First-principles data

compound & system & method & remark & result \\
\hline
antipolar orthorhombic (Pbca) HfO2 with Gd on 3.12% of the cation sites and Nb on 3.12% of the cation sites & stress-free, one quasi-random Hf30GdNbO64 cell & r²SCAN+rVV10 & not checked against measurements & shortest pseudocubic lattice parameter 5.000 Å; median of the three pseudocubic lattice parameters 5.056 Å; length of the longest pseudocubic cell edge 5.226 Å \\
N_O defect in a-In-Ga-Zn-O with a cation ratio of In:Ga:Zn = 1:3:2 & O site with d(O–Ga) = 1.84, 2.01 Å and d(O–Zn) = 1.98, 2.16 Å in the defect-free cell, ε$_F$ at CBM, μ = ½E(N$_2$) and ½E(O$_2$) & DFT-r2SCAN & a learned potential made the glass; not checked against measurements, and a related check on crystals missed; a single hole may be bound too weakly; one site in one model & E$_f$ (q = 0) 4.50 eV \\